First-principles data

LiRhF6 (space group R-3), Ir substituting for Rh, 1 in 4 by PBE (remark: doubtful: the run may have ended in a false, metastable or unconverged electronic or spin state) -> density of states within about 0.4 eV of the Fermi level 0.643 states/eV per atom, spin polarisation near the Fermi level -52.99 %, net spin moment of the cell 5.801 μB, largest spin moment on one atom 1.123 μB
TaW2MoN4 (space group P3m1), (11-20) surface, 7.2 Å film by WC -> work function 4.08 eV